DFT results

formula	symmetry	case	method	remark	result
Cu	Fm-3m	cleavage through a sheet of Ru on Cu sites in the (111) plane, 18.09 Ru per nm² or 1 per primitive cell of the plane, neutral cell, cut between atomic planes 2.06 Å apart	r2SCAN	-	energy per unit area to pull the two half-crystals rigidly apart by 0.25 Å 0.347 J m⁻²; energy per unit area to pull the two half-crystals rigidly apart by 0.45 Å 0.848 J m⁻²; energy per unit area to pull the two half-crystals rigidly apart by 0.65 Å 1.389 J m⁻²; energy per unit area to pull the two half-crystals rigidly apart by 0.9 Å 1.985 J m⁻²; energy per unit area to pull the two half-crystals rigidly apart by 1.4 Å 2.798 J m⁻²; energy per unit area to pull the two half-crystals rigidly apart by 2.2 Å 3.381 J m⁻²
4H-SiC(0001), with one H on each top Si atom	-	band of the rock of CH3 bonded to N (mixed with the antisymmetric deformation of CH3 bonded to N; the highest in wavenumber of 3 such; 3 modes per cell) at the reacting site after the step Si-H* + Hf(NMe2)4 → Si-Hf(NMe2)3* + HNMe2, 1.0 nm² cell	PBEsol	not checked against measurements; the product may have lower forms	out-of-plane IR intensity per cell 7.0 km/mol